DFT results

We ran DFT (r2SCAN) on an extra Mo atom in amorphous ZnSnO3 (charge +5, mean over cells) (remark: a learned potential made the glass; charge or spin leaves the guest in some cells; a saddle is unconfirmed) and found that its Bader charge of Mo (at the transition state of migration) is 2.74 e, its net spin moment (at the transition state of migration) is 1 μB, its distance from Mo to its nearest atom (at the transition state of migration) is 1.75 Å and its strain energy of the glass (at the transition state of migration) is 17.54 eV.
When a surface Mo atom (bonded to 10 Mo, and to 2 C of the adsorbate; 0.1 Å above the adsorbate-free surface's top heavy atom; one of 2 alike) beside intact adsorbed Pt(MeCp)Me3 on bare Mo(110) slab (0.89 nm⁻² coverage) is calculated with r²SCAN on r²SCAN+rVV10 geometries (remark: partly dissociated, with a bond stretched by over 18%), the Bader charge of Mo (ground state) is 0.20 e, the Bader charge of Mo (with the core hole, counting its charge) is -0.26 e and the range of the initial-state Mo 3d5/2 shifts over the like atoms (highest less lowest) is 0.05 eV.
When a chlorine substitutional on sulfur neighboring a niobium substitutional on molybdenum (Cl(S)–Nb(Mo)) in 2H-MoS₂ (P6₃/mmc, #194) (2H polytype, at the measured lattice, charge 0, atom: Mo with 5 S at 2.39 to 2.40 Å and 1 Cl at 2.47 Å, 2.5 Å from the defect) is calculated with DFT (r2SCAN), the Bader charge of Mo (ground state) is 1.22 e and the change in the Bader charge of Mo (from the perfect crystal) is -0.02 e.